Calculated properties

When the reaction MoCp(CO)2(NO)* → Mo(cyclo[CCHCHCHCH])(CO)2(NO)* + H* on Mo(321) precovered with 1.8 (Cp) per nm² (1.67 nm² cell) is calculated with r2SCAN+rVV10//rev-vdW-DF2 (remark: the same calculation in rev-vdW-DF2 missed its lab check on clean surfaces' barriers; an adsorbed state may be short-lived), the ETS − EIS, with the adsorbed reactant as initial state is 1.03 eV.
When SiH2Cl* dissociation to SiHCl* + H* on the Ti5Si3(0001) surface exposing both Si and Ti is calculated with harmonic transition-state theory on rev-vdW-DF2 (remark: this method missed its lab check on barriers; the program warned about an electronic state), the 200 °C forward rate constant, log10(k/s⁻¹) is 9.3, the 300 °C forward rate constant, log10(k/s⁻¹) is 9.9, the 400 °C forward rate constant, log10(k/s⁻¹) is 10.4 and the 300 °C reverse rate constant per site at unit coverages, log10(k/s⁻¹) is 2.6.
When calcium impurity atoms dissolved in tetragonal Cu-Al compound CuAl2 in I4/mcm (rich limits from the elemental reference phases or the onset of spontaneous vacancy formation, neglecting secondary compound phases) is calculated with PBEsol on r2SCAN geometries (remark: the same calculation in r2SCAN missed its lab check; this route is in doubt), the Q (V_Al mechanism, equilibrium, Cu-rich, from the most stable site) is 1.72 eV and the activation energy for Al-vacancy-mediated diffusion at equilibrium under Al-rich conditions, referenced to the most stable site is 1.98 eV.
We ran r²SCAN on the Ge_2O≡Ge• dangling bond with added OH, near the GeO2/Ge(001) interface (depth in Ge = 0.8 Å, relative to interface 1) (remark: one site in one model; shallow levels aren't counted; a lower structure may be missing; the passivant also bonds to other atoms; its depth differs with its charge) and found that its most stable charge state over the full Ge bandgap is 0.00 e.
When a N3≡Ga• dangling bond near the HfO2/GaN(0001) interface (0.7 Å into the GaN from interface 1, the Ga face, (0001), of GaN against HfO2, total charge 0, reaction: Ga• + NH3 → Ga-NH2 + H) is calculated with r²SCAN (remark: one path at one site in one model; the released atom ends up bonded, not free; the products have a lower arrangement; the end differs between HSE06 and r2SCAN; not checked against measurements), the ΔEFS vs. DB⁰ + NH3(g) is 0.76 eV.
We ran r²SCAN on an O atom (bonded to 4 In; 3.64 Å from the defect) at an O vacancy holding two H (charge 0; as two H on metals; the missing O was bonded to 2 Ga; nearest metals Ga at 1.7 Å, Ga at 1.9 Å, Ga at 2.6 Å, In at 3.4 Å and In at 3.5 Å) in amorphous InGaO_x (In/Ga = 1/2) (remark: not checked against measurements; a learned potential made the glass; includes a lasting rearrangement of the glass; with the core hole its sign may differ) and found that its initial-state contribution to the O 1s binding energy shift from the average over O atoms in the defect-free film is 0.18 eV and its initial-state oxygen 1s core-electron binding energy minus that of the same atom without the defect is 0.08 eV.
When the gas-phase reaction Ga(SiH3)Cl2 → Ga(SiH3)Cl + Cl is calculated with a collision-limit estimate on ωB97M-V//PBE0-D3(BJ) (remark: not checked against measurements), the upper limit of log10 k∞ (k∞ in s⁻¹) at 200 °C is -28.6, the upper limit of log10 k∞ (k∞ in s⁻¹) at 300 °C is -20.6 and the upper limit of log10 k∞ (k∞ in s⁻¹) at 400 °C is -15.0.
We ran r2SCAN with half a core hole on an O atom (of a hydroxyl; neighbours Zn at 1.98 Å (which has 5 O), Ga at 2.11 Å (5 O), Ga at 2.18 Å (5 O); H at 0.969 Å; 0.97 Å from the defect) at interstitial H (charge +1; as a hydroxyl; nearest metals Ga at 2.4 Å, Zn at 2.4 Å, Ga at 2.6 Å, Ga at 3.1 Å and Ga at 3.2 Å) in amorphous GaZnO_x (Ga/Zn = 5/1) (remark: such values missed their lab check; a learned potential made the glass) and found that its O K-edge NEXAFS onset shift referenced to the same atom without the defect is 1.92 eV and its shift of the intensity-weighted mean energy of the O K-edge absorption vs. the same atom with the defect absent is 0.79 eV.